* orthorhombic Zn3PbS2Se2 (space group Pmm2, orthorhombic): PET-MAD-S 1.6 (machine-learned potential) formation enthalpy -0.8 eV/atom
* cubic GaCoRhTi (space group F-43m, cubic): WC (remark: not the ground state; doubtful: it includes the strain energy of another functional's geometry) formation enthalpy -0.7 eV/atom
* WPt7 (space group I4/mmm): SCAN (remark: doubtful: it includes the strain energy of another functional's geometry) formation enthalpy -0.2 eV/atom
* tetragonal CuKCsBrCl6 (space group P4_2/mmc, tetragonal): r2SCAN-L (remark: doubtful: it includes the strain energy of another functional's geometry) formation enthalpy -1.1 eV/atom
* orthorhombic In4AgLiSr2Si2 (space group Amm2, orthorhombic): DFT-PBEsol formation enthalpy -0.3 eV/atom
* VPt2SSe5 (space group P3m1): r2SCAN+D3(BJ) formation enthalpy -0.6 eV/atom
* orthorhombic AlGa2As3 (space group F222, orthorhombic): r2SCAN-L (remark: doubtful: it includes the strain energy of another functional's geometry) formation enthalpy 0.0 eV/atom
* trigonal Pt2Sn2TiTe10 (space group P3m1, trigonal): mBEEF (remark: doubtful: it includes the strain energy of another functional's geometry) formation enthalpy -0.4 eV/atom
* hexagonal AuScCa (space group P-62m, hexagonal): DFT-HSE06 formation enthalpy -0.3 eV/atom
* monoclinic Sc4AsSb2Bi (space group P2/m, monoclinic): SOGGA (remark: doubtful: it includes the strain energy of another functional's geometry) formation enthalpy -1.0 eV/atom
* CdSnZn2O4 (space group P2/m): DFT-PBEsol formation enthalpy -1.1 eV/atom
* HfRh4Zn2Si (space group P4/mmm): DFT-HSE06 formation enthalpy -1.0 eV/atom
* Ca8Zn6CdSn (space group Cmmm): vdW-DF2 (remark: doubtful: it includes the strain energy of another functional's geometry) formation enthalpy -0.4 eV/atom
* cubic Zn7Mo (space group Fm-3m, cubic): MACE-MPA-0 (machine-learned potential) formation enthalpy 0.0 eV/atom
* triclinic Al2Ga3InAs2Sb4 (space group P1, triclinic), P1 order with 43% unlike pairs: PET-MAD-S 1.6 (machine-learned potential) formation enthalpy -0.3 eV/atom
* trigonal Sn2TaSc3 (space group P-3m1, trigonal): revTPSS (remark: doubtful: it includes the strain energy of another functional's geometry) formation enthalpy -0.5 eV/atom